Computed values

Calculations on Mg2LuNbO6 (R3) with HSE06+BSE (remark: doubtful) yield a lowest direct exciton binding energy of 1.095 eV, a spectral position of the lowest-energy bright exciton of 4.384 eV and a refractive index at 589 nm including excitonic effects of 2.139.
With PET-OMat-S (machine-learned potential), we obtain for tetragonal intermetallic Rh2CdIn (P4/mmm) (remark: without LO-TO splitting) a highest phonon wavenumber at q = 0 (without LO–TO splitting) of 181 cm-1.
Calculations on hexagonal intermetallic Ba2Ag8ZnHg (P-6m2) with PBEsol yield a B0 of 69 GPa.
Calculations on orthorhombic HfGe2 (hafnium germanide) (Cmcm) (+2% strain along [001], no Poisson relaxation) with HSE06 yield a calculated band gap Eg of 0.00 eV. Experiment gives unstrained HfGe2 (Cmcm) a band gap of 0 eV (a metal, no gap).
With PET-OMat-S (machine-learned potential), we obtain for cubic RbKO (rubidium potassium oxide) (F-43m) a B0 of 26 GPa.
With HSE06, we obtain for rhombohedral C2N2TaZr3 (R-3m) (-3% (0001) biaxial strain) an average volume per atom of 11.4 Å3/atom.
Calculations on trigonal Se2Te4Zr3 (P-3m1) with rVV10 (remark: without LO-TO splitting) yield a highest phonon wavenumber at q = 0 (without LO–TO splitting) of 226 cm-1.
Calculations on Al2O4Zn spinel (-1.5% (001) biaxial strain) with PBEsol+D3(BJ) yield a calculated minimum direct band gap of 4.245 eV.
With MACE-MPA-0 (machine-learned potential), we obtain for rhombohedral CuHgSTe (R3m) an elastic tensor component C44 of 8.50 GPa, a Poisson's ratio νH in the Hill approximation of 0.390, a polycrystalline longitudinal sound velocity of 2.898 km/s, a polycrystalline transverse sound velocity of 1.229 km/s and a Debye temperature from elastic constants of 139.4 K.
With MS0, we obtain for hexagonal intermetallic IrRu3 (P63/mmc) an average volume per atom of 13.4 Å3/atom.
Calculations on cubic Rb2CdF6 (rubidium cadmium fluoride) (Fm-3m) with vdW-DF-cx yield an E_form of -2.08 eV atom⁻¹.
Calculations on L21 AlCo2Nb (-0.8% (001) biaxial strain) with r²SCAN (remark: without LO-TO splitting) yield a highest phonon wavenumber at q = 0 (without LO–TO splitting) of 332 cm-1.
Calculations on orthorhombic CsInBr3 (cesium indium bromide) (Imm2) ((001)-plane biaxial strain: -4.5%, cell clamped out of plane) with r²SCAN yield a low-frequency dielectric constant of 4.8.
With r²SCAN, we obtain for VNi5 (P4/mmm) an average volume per atom of 10.9 Å3/atom.
Calculations on CsCl-type RuSi (Pm-3m) with PBEsol yield a Poisson's ratio νH in the Hill approximation of 0.306, a polycrystalline longitudinal sound velocity of 7.157 km/s, a polycrystalline transverse sound velocity of 3.784 km/s and a Debye temperature from elastic constants of 545.2 K.
With MACE-MPA-0 (machine-learned potential), we obtain for tetragonal COTa2 (P4/mmm) a B0 of 408 GPa.
With r2SCAN+D3(BJ), we obtain for Zr3PtSe8 (P-3m1) (at 3 GPa) a lowest zone-center optical phonon frequency (negative if imaginary) of 25.09 cm-1.
With r²SCAN, we obtain for tetragonal Pb3SnTi2O9 (lead tin titanium oxide) (P4mm) an average volume per atom of 13.5 Å3/atom.
Calculations on tetragonal intermetallic TiRh4Zn2Ga (P4/mmm) with PBEsol yield an average volume per atom of 13.4 Å3/atom.
Calculations on trigonal Ge4SeTe7 (P3m1) with LDA (remark: doubtful: the cell and its end members may not have kept one structure) yield a mixing energy relative to GeTe2 and GeSe2 in the P-3m1 structure of 4.490 meV per atom.
With r2SCAN+SOC, we obtain for rhombohedral intermetallic Ca2Pt3Zn (R-3m) a density of states within about 0.2 eV of the Fermi energy of 0.293 states/eV per atom.
Calculations on tetragonal GeSiTi2Y2 (P4mm) with PET-OMat-S (machine-learned potential) yield an E_form of -0.70 eV atom⁻¹.
With MACE-MPA-0 (machine-learned potential), we obtain for orthorhombic Ta2WNbC4 (tantalum tungsten niobium carbide) (Cmmm) an average volume per atom of 11.1 Å3/atom.
With PBEsol, we obtain for orthorhombic KTiF5 (potassium titanium fluoride) (Immm) a B0 of 33 GPa.
Calculations on cubic intermetallic ZrCoBi (F-43m) (-2% uniaxial deformation along [110]) with HSE06 yield a calculated band gap Eg of 1.18 eV.
Calculations on cubic BaF6Ge (Fm-3m) with r²SCAN yield a crystal density of 3.183 g/cc, an average distance from each atom to its closest neighbor of 1.899 angstrom, a lattice parameter a of 8.776 angstrom and an average nearest-neighbor distance at the 6-coordinate Ge site of 1.801 angstrom. Experimentally, BaF6Ge (R-3m) has a density of 4.56 g/cm³.
With r²SCAN, we obtain for tetragonal ZrS (zirconium sulfide) (P4/nmm) (-0.8% (110) biaxial strain) (remark: doubtful) an average electron speed at the Fermi level of 4.844 10⁵ m/s.
With PBEsol, we obtain for tetragonal Cu2MgSiTe4 (I-42m) a hole effective mass (harmonic mean over directions) of 0.199 m_0, a polycrystalline shear modulus in the Voigt-Reuss-Hill approximation of 20.96 GPa, an aggregate Young's modulus Y (VRH) of 55.68 GPa, an elastic tensor component C11 of 72.95 GPa and an elastic tensor component C12 of 46.87 GPa.
Calculations on hexagonal N (P63/mmc) with PET-OMat-S+D3(BJ) (machine-learned potential) yield an average volume per atom of 21.7 Å3/atom.
Calculations on orthorhombic CdCu2S2Se2Sn (Fmm2) (lattice parameters set to Cu2CdGeS2Se2 values) with PBEsol (remark: doubtful: the gap is so narrow that the bands may be crossed or inverted) yield a calculated band gap Eg of 0.09 eV.
Calculations on Ga9NAs8 (P31m) with PET-MAD-S 1.6+D3(BJ) (machine-learned potential) yield an average volume per atom of 20.9 Å3/atom.
Calculations on Ga2AsBi (R3m) (on the lattice of Ga2AsSb) with r²SCAN yield a calculated band gap Eg of 0.00 eV.